Simulation summary

With BEEF-vdW, we obtain for NaSr2InI2Br4 (P1) (at 2 GPa) an average volume per atom of 35 Å³/atom.